HSE run on SiO2 on Si0.75Ge0.25(001) pseudomorphic to Si, Si dangling bond (backed by two Si and one Ge, a centre of the Pb family) near the interface, 0.9 Å into the Si0.75Ge0.25 from interface 1, total charge 0, reaction: Si• + HF → Si-F + H (remark: one path at one site in one model; the released atom ends up bonded, not free; not checked against measurements) finished: E_IS relative to neutral DB + HF(g) = -0.19 eV, saddle-point energy relative to the neutral dangling bond and HF at infinite separation = 1.30 eV, total-energy change from separated reactants to separated products = 0.33 eV
r2SCAN+rVV10 run on a Si dangling bond (backed by two Si and one O) near the interface of SiO2 on Si(001) (model 3), 0.7 Å into the Si from interface 2, total charge 0, reaction: Si• + HF → Si-F + H (remark: one path at one site in one model; the released atom ends up bonded, not free; not checked against measurements) finished: E_IS relative to neutral DB + HF(g) = 0.12 eV, FS energy referenced to the separated reactants, neutral dangling bond and gas-phase HF = -0.81 eV, total-energy change from separated reactants to separated products = 0.07 eV
HISS run on Ge DB backed by three Ge atoms near the Ge(001)/GeO2 interface, 0.9 Å into the Ge from interface 1, total charge 0, reaction: Ge• + HF → Ge-F + H (remark: one path at one site in one model; not checked against measurements) finished: E_IS relative to neutral DB + HF(g) = -0.12 eV, FS energy referenced to the separated reactants, neutral dangling bond and gas-phase HF = 1.60 eV, total-energy change from separated reactants to separated products = 1.52 eV
HISS run on a Ga dangling bond (backed by three As) near the interface of HfO2 on GaAs(110), 1.0 Å into the GaAs from interface 2, the lower (110) face of GaAs against HfO2, total charge 0, reaction: Ga• + HF → Ga-F + H (remark: one path at one site in one model; the released atom ends up bonded, not free; not checked against measurements) finished: E_IS relative to neutral DB + HF(g) = 0.24 eV, FS energy referenced to the separated reactants, neutral dangling bond and gas-phase HF = -0.78 eV, total-energy change from separated reactants to separated products = 0.43 eV